Simulation summary

Task: estimate the r²SCAN result for the (100) surface of TaFeAs (F-43m) (no spin).
Answer: surface formation energy 2.82 J m-2

Q: What does HSE06 give for rock-salt ZnS?
A: The enthalpy of formation is -0.65 eV atom⁻¹.
In the lab, ZnS (β, F-43m) shows a formation enthalpy of -203 kJ/mol.

Q: What does r²SCAN give for cubic AlRu4Fe4Si7 (#215)?
A: The shear modulus G is 103 GPa and the elastic modulus (E) is 272 GPa.

Q: What does r2SCAN+rVV10 give for the orthorhombic Ga6TeSe4S4 (001) surface (#59)?
A: The surface formation energy is 0.13 J m-2.

Task: estimate the r²SCAN result for tetragonal Ga2NiMgCu4S8 (#119).
Answer: total magnetic moment per atom 0.00 Bohr magnetons per atom

Q: What does DD-RSH-CAM give for monoclinic Ca7C3N6F8 (#12)?
A: The theoretical DD-RSH-CAM minimum direct gap minus fundamental gap is 0.74 eV.

Q: What does r2SCAN+rVV10 give for tetragonal Ga2In2SiTe4 (#81)?
A: The atomic volume is 31.2 Å3/atom.

Task: estimate the r2SCAN+rVV10 result for AgAuIn2S4 (I-42m).
Answer: theoretical E_gap 0.13 eV

Q: What does r²SCAN give for monoclinic NbZr5N6 (#12)?
A: The crystallographic density Dx is 7.40 g/cm³, the energy relative to competing phases is 44 meV/atom, the E_coh per atom is 7.10 eV atom⁻¹ and the DOS at the Fermi level is 0.33 per eV per atom.

Q: What does HSE06 give for tetragonal ThBiNSe2 (#129)?
A: The atomic volume is 25.0 Å3/atom.

Q: What does r²SCAN give for Li3Mn4CoNi4Ge4 (P-43m)?
A: The bulk elastic modulus is 130 GPa.

Q: What does r²SCAN give for the rhombohedral Tl6ZnCs6Ge6 (10-11) surface (#148)?
A: The ionisation energy is 2.36 eV.

Task: estimate the r2SCAN+rVV10 result for the hexagonal ordered In0.5Ga0.5Se (10-17) surface (#187) (remark: may be polar).
Answer: surface formation energy 0.62 J m-2

Q: What does r²SCAN give for AgCuSiTe3 (Cc)?
A: The enthalpy of formation is -0.10 eV atom⁻¹.

Q: What does r²SCAN give for tetragonal GaMgLi2 (#129)?
A: The shear modulus G is 30 GPa and the elastic modulus (E) is 70 GPa.

Task: estimate the BSE on r2SCAN result for monoclinic CAsOF7 (#14).
Answer: C K-edge XLD 17.00 Mb and Bethe-Salpeter exciton binding energy Eb of the first C 1s absorption peak 7.4 eV

Task: estimate the r2SCAN+rVV10 result for tetragonal ZnCdSi2P4 (#82).
Answer: crystallographic density Dx 3.73 g/cm³, energy relative to competing phases 13 meV/atom and E_coh per atom 3.68 eV atom⁻¹

Task: estimate the HSE06 result for Zn2Si7P2S (P-4m2).
Answer: enthalpy of formation -0.26 eV atom⁻¹

Task: estimate the r²SCAN result for triclinic Sc3Gd5O12 (#1) (remark: the magnetic order is undecided).
Answer: total magnetic moment per atom 0.35 Bohr magnetons per atom

Q: What does HSE06 give for triclinic CdBi4Sr3O12 (#1)?
A: The total magnetic moment per atom is 0.00 Bohr magnetons per atom.

Q: What does r²SCAN give for rhombohedral Fe15V4Ti4Si9 (#160)?
A: The crystallographic density Dx is 6.98 g/cm³, the energy relative to competing phases is 33 meV/atom and the E_coh per atom is 5.09 eV atom⁻¹.

Task: estimate the r²SCAN result for hexagonal W2TiC3 (#194).
Answer: crystallographic density Dx 12.26 g/cm³, energy relative to competing phases -9 meV/atom, E_coh per atom 7.72 eV atom⁻¹ and DOS at the Fermi level 0.13 per eV per atom

Q: What does r2SCAN with independent particles and HSE06's gap, where absorption reaches 1 per μm give for monoclinic Ge2O3Se (#5) (remark: by direct transitions alone, 0.29 eV above the indirect gap)?
A: The E(α = 1 μm⁻¹) is 3.91 eV.

Task: estimate the r²SCAN result for trigonal AlRh3Fe2 (#164).
Answer: atomic volume 13.3 Å3/atom